Calculated properties

rev-vdW-DF2 predicts that CH3NH adsorbed on Al-terminated γ-TiAl(110) has a net Bader charge on the adsorbate of -0.91 e, a work function change on adsorption (one adsorbate per 1.37 nm²) of -0.36 eV and a highest harmonic wavenumber of the adsorbate of 3314 cm-1.
rev-vdW-DF2 predicts that the ring fragment cyclo[CCHCHCHCHCH] bound to the Si-terminated (111) surface of C54-type TiSi2 has a net Bader charge on the adsorbate of -0.73 e, a work function change on adsorption (one adsorbate per 1.36 nm²) of -0.43 eV and a highest harmonic wavenumber of the adsorbate of 3099 cm-1.
r2SCAN+rVV10 gives AsH3 on an unpassivated Ge(100) wafer surface, p(2×2) with buckled dimers (intact molecule, surface coverage 0.78 nm^-2) (remark: at best metastable, as a reacted form is lower in r2SCAN+rVV10) a net Bader charge on the adsorbate of 0.19 e and a vacuum level shift on adsorption of -0.60 eV.
rev-vdW-DF2 predicts that the CH(O)CHCHCHCH ring adsorbed on Cu(111) has a net Bader charge on the adsorbate of -0.70 e, a work function change on adsorption (one adsorbate per 0.9 nm²) of -0.84 eV and a highest harmonic wavenumber of the adsorbate of 3112 cm-1.